compound & space group & functional & remark & magnetic moment per atom [μ_B/atom] \\
\hline
Be$_2$N$_4$Ta$_3$ & P6$_3$/mmc & r2SCAN & - & 0.00 \\
GeNi$_2$Te & R3m & r2SCAN & the magnetic order is undecided & 0.02 \\
C$_7$Hf$_3$W$_4$ & P6$_3$/mmc & r2SCAN & - & 0.00 \\
Hf6Pd4Pt4Al3Sn3 & P-4m2 & r2SCAN & - & 0.00 \\
BiC$_8$Hf$_4$Lu$_4$Sc$_2$ & P2/m & r2SCAN & - & 0.00 \\
BaAc9ON8H & P4/mmm & r²SCAN+rVV10 & - & 0.00 \\
Ga$_4$W & Im$\bar{3}$m & r2SCAN & - & 0.00 \\
half-Heusler MgPtSb & - & r²SCAN+rVV10 & - & 0.00 \\
As$_3$Ga$_5$Te$_3$ & P31m & r2SCAN & - & 0.00 \\
CMoV & Pna2$_1$ & PBEsol & - & 0.00 \\
As$_3$Co$_2$Ge & Pm & r2SCAN & the magnetic order is undecided & 0.00 \\
La$_{23}$Se$_{32}$ & P1 & r2SCAN & - & 0.00 \\